DFT results

| crystal | case | functional | remark | result |
|---|---|---|---|---|
| amorphous TiO2 surface with an OH density of 4.1 nm⁻² | reaction OH* + BuSH → SBu* + H2O (BuSH = butanethiol), 1.46 nm² cell, gas at 10 Pa | transition-state theory on rev-vdW-DF2//r2SCAN+rVV10 | not checked against measurements; one patch of a glass that a learned potential made | Arrhenius activation energy of desorption of the gaseous product (250 °C) 0.61 eV; log10 of the rate constant of desorption of the gaseous product in s⁻¹ (250 °C) 10.9 |
| amorphous Si3N4 with 4.3 NH2 and 4.3 NH per nm² | reaction N-H* + Hf(MeCp)2Me2 → N-Hf(MeCp)2Me* + CH4 (Hf(MeCp)2Me2 = dimethylbis(methylcyclopentadienyl)hafnium), 2.33 nm² cell, gas at 10 Pa | transition-state theory on r2SCAN+rVV10 | not checked against measurements; its edge-sharing tetrahedra may be unusually reactive; one patch of a glass that a learned potential made; the slab has a lower form | Arrhenius activation energy of desorption of the gaseous product (250 °C) 0.10 eV; log10 of the prefactor of desorption of the gaseous product in s⁻¹ (250 °C) 13.5; log10 of the rate constant of desorption of the gaseous product in s⁻¹ (250 °C) 12.5 |
| amorphous Al2O3 at a coverage of 7.2 OH/nm² after conversion of one O-H* site to O-Ru(CO)3(tmm·H)* by Ru(tmm)(CO)3 with no gaseous byproduct | reaction Ru(CO)3(tmm·H)* + H2 → Ru(CO)2(tmm·H)(H2)* + CO, 1.11 nm² cell, gas at 10 Pa | transition-state theory on ωB97M-V//r2SCAN+rVV10 | not checked against measurements; one patch of a glass that a learned potential made; the precursor's own reaction is doubtful; the slab has a lower form; with estimated vibrations | Arrhenius activation energy of desorption of the gaseous product (250 °C) 0.24 eV; log10 of the rate constant of desorption of the gaseous product in s⁻¹ (250 °C) 11.1 |
| amorphous Ta2O5 surface with an OH density of 4.7 nm⁻² | reaction O-H* + Ru(EtCp)2 → O-Ru(EtCp)* + EtCpH (Ru(EtCp)2 = bis(ethylcyclopentadienyl)ruthenium), 1.27 nm² cell, gas at 10 Pa | transition-state theory on HSE06-D3(BJ)//r2SCAN+rVV10 | not checked against measurements; one patch of a glass that a learned potential made; the slab has a lower form | Arrhenius activation energy of desorption of the gaseous product (250 °C) 0.74 eV; log10 of the rate constant of desorption of the gaseous product in s⁻¹ (250 °C) 12.5 |
| bare TiN(100) | reaction [CH3O]* + Hf(NMe2)4 → NMe2* + [CH3O]Hf(NMe2)3 (Hf(NMe2)4 = tetrakis(dimethylamido)hafnium) at a full inhibitor layer of trimethoxy(propyl)silane (bound by Si(nPr)(OMe)3 → SiC5H13O2* + CH3O*; 1.7 per nm²), 1.78 nm² cell, gas at 10 Pa | transition-state theory on r2SCAN+rVV10 | not checked against measurements; other bonds change too; the separated products may be too high; with estimated vibrations | Arrhenius activation energy of desorption of the gaseous product (250 °C) 1.10 eV; log10 of the prefactor of desorption of the gaseous product in s⁻¹ (250 °C) 22.6; log10 of the rate constant of desorption of the gaseous product in s⁻¹ (250 °C) 12.0 |
| amorphous InGaZnO4 surface with an OH density of 6.9 nm⁻² | reaction C3H9OSi* + H* → C3H10OSi at a full inhibitor layer of (dimethylamino)trimethylsilane (bound by SiMe3(NMe2) + H* → SiC3H9* + C2H7N; 3.4 per nm²), 1.16 nm² cell | transition-state theory on rev-vdW-DF2//r2SCAN+rVV10 | r2SCAN+rVV10 missed its lab check on layers' densities and losses; one patch of a glass that a learned potential made; the slab has a lower form | Arrhenius activation energy of desorption of the gaseous product (250 °C) 1.19 eV; log10 of the rate constant of desorption of the gaseous product in s⁻¹ (250 °C) 6.5 |
| methylated amorphous SiO2 with 2.8 × 10¹⁴ Si-CH3/cm² and 1.4 × 10¹⁴ OH/cm² (SiOCH model) | reaction O-H* + Al(iBu)3 → O-Al(iBu)2* + isobutane (Al(iBu)3 = triisobutylaluminium), 1.45 nm² cell, gas at 10 Pa | transition-state theory on optB88-vdW//r2SCAN+rVV10 | not checked against measurements; one patch of a glass that a learned potential made; the slab may have a lower form | Arrhenius activation energy of desorption of the gaseous product (250 °C) 0.41 eV; log10 of the rate constant of desorption of the gaseous product in s⁻¹ (250 °C) 11.5 |
| amorphous HfO2 surface with an OH density of 6.7 nm⁻² | reaction O-H* + Hf(MeCp)2Me(OMe) → O-Hf(MeCp)2Me* + MeOH (Hf(MeCp)2Me(OMe) = methoxo(methyl)bis(methylcyclopentadienyl)hafnium) at a full inhibitor layer of bis(dimethylamino)dimethylsilane (bound by SiMe2(NMe2)2 + H* → SiC4H12N* + C2H7N; 1.7 per nm²), 1.19 nm² cell, gas at 10 Pa | transition-state theory on r2SCAN+rVV10 | not checked against measurements; a product has no bond to the surface, and might desorb; a surface atom is drawn up, over an unknown barrier; one patch of a glass that a learned potential made; with estimated vibrations | Arrhenius activation energy of desorption of the gaseous product (250 °C) 0.95 eV; log10 of the prefactor of desorption of the gaseous product in s⁻¹ (250 °C) 15.7; log10 of the rate constant of desorption of the gaseous product in s⁻¹ (250 °C) 6.5 |
| Cu native-oxide surrogate, Cu2O(100) with 5.6 bridging OH per square nanometer | reaction C5H7O2* + H2O → Hacac + OH* at a full inhibitor layer of acetylacetone (enol) (bound by Hacac + OH* → C5H7O2* + H2O; 2.8 per nm²), 1.43 nm² cell, gas at 10 Pa | transition-state theory on HSE06-D3(BJ)//r2SCAN+rVV10 | r2SCAN+rVV10 missed its lab check on layers' densities and losses | Arrhenius activation energy of desorption of the gaseous product (250 °C) 0.63 eV; log10 of the rate constant of desorption of the gaseous product in s⁻¹ (250 °C) 11.2 |
| hydroxylated monoclinic ZrO2(-111), with 4.5 bridging OH per nm² | reaction C3H9OSi* + H2 → C3H10OSi + H* at a full inhibitor layer of (dimethylamino)trimethylsilane (bound by SiMe3(NMe2) + H* → SiC3H9* + C2H7N; 3.0 per nm²), 1.33 nm² cell, gas at 10 Pa | transition-state theory on optB88-vdW//r2SCAN+rVV10 | r2SCAN+rVV10 missed its lab check on layers' densities and losses | Arrhenius activation energy of desorption of the gaseous product (250 °C) 1.11 eV; log10 of the rate constant of desorption of the gaseous product in s⁻¹ (250 °C) 7.3 |
| bare Mo(110) | reaction C5H7O2* + H2O → Hacac + OH* at a full inhibitor layer of acetylacetone (enol) (bound by Hacac → C5H7O2* + ½ H2; 3.3 per nm²), 1.54 nm² cell, gas at 10 Pa | transition-state theory on optB88-vdW//r2SCAN+rVV10 | r2SCAN+rVV10 missed its lab check on layers' densities and losses; the reference surface relaxed to a lower form; with estimated vibrations | Arrhenius activation energy of desorption of the gaseous product (250 °C) 1.36 eV; log10 of the rate constant of desorption of the gaseous product in s⁻¹ (250 °C) 7.6 |
| clean Cu(111) | reaction C4H10N* + H2O → BuNH2 + OH* at a full inhibitor layer of butylamine (bound by BuNH2 → C4H10N* + ½ H2; 6.1 per nm²), 1.48 nm² cell, gas at 10 Pa | transition-state theory on optB88-vdW//r2SCAN+rVV10 | r2SCAN+rVV10 missed its lab check on layers' densities and losses; with estimated vibrations | Arrhenius activation energy of desorption of the gaseous product (250 °C) 0.70 eV; log10 of the rate constant of desorption of the gaseous product in s⁻¹ (250 °C) 12.2 |
| Si0.5Ge0.5(100), with OH on each dimer's Si and H on its Ge, on alternate sides of the row | reaction OH* + aniline → NHPh* + H2O, 1.22 nm² cell, gas at 10 Pa | transition-state theory on ωB97M-V//r2SCAN+rVV10 | not checked against measurements; one random arrangement of the alloy; with estimated vibrations | Arrhenius activation energy of desorption of the gaseous product (250 °C) 0.55 eV; log10 of the rate constant of desorption of the gaseous product in s⁻¹ (250 °C) 11.1 |
| SiC (4H polytype, (0001) surface, one OH bound to each top Si) | reaction OH* + aniline → NHPh* + H2O, 0.98 nm² cell, gas at 10 Pa | transition-state theory on rev-vdW-DF2//r2SCAN+rVV10 | not checked against measurements; on the hexagonally stacked one of this polytype's two terraces; with estimated vibrations | Arrhenius activation energy of desorption of the gaseous product (250 °C) 0.45 eV; log10 of the rate constant of desorption of the gaseous product in s⁻¹ (250 °C) 12.2 |
| clean Ru(0001) | reaction C6H9* + H2 → hexyne + H* at a full inhibitor layer of 3-hexyne (bound by hexyne → C6H9* + ½ H2; 3.2 per nm²), 1.57 nm² cell, gas at 10 Pa | transition-state theory on optB88-vdW//r2SCAN+rVV10 | r2SCAN+rVV10 missed its lab check on layers' densities and losses | Arrhenius activation energy of desorption of the gaseous product (250 °C) 2.26 eV; log10 of the rate constant of desorption of the gaseous product in s⁻¹ (250 °C) -2.1 |
| amorphous WO3 with 4.1 OH/nm² (model of the native oxide on W) | reaction O-H* + Hf(OtBu)4 → O-Hf(OtBu)3* + tBuOH (Hf(OtBu)4 = tetrakis(tert-butoxo)hafnium), 1.46 nm² cell, gas at 10 Pa | transition-state theory on HSE06-D3(BJ)//r2SCAN+rVV10 | not checked against measurements; an upper limit; one patch of a glass that a learned potential made | Arrhenius activation energy of desorption of the gaseous product (250 °C) 1.01 eV; log10 of the rate constant of desorption of the gaseous product in s⁻¹ (250 °C) 9.2 |